DFT results

Crystal, Symmetry, Case, Theory, Interatomic distance for the most elongated Ir–Ir neighbor pair under 5.6% tensile strain [Å], Interatomic distance for the most elongated Ir–Ir neighbor pair under 6.2% tensile strain [Å], Interatomic distance for the most elongated Ir–Ir neighbor pair under 7.5% tensile strain [Å]
IrSi, Pnma, "MnP-type structure, axes b < a < c, in tension along [100], other stresses relaxed", r2SCAN meta-GGA, 2.982, 3.001, 3.040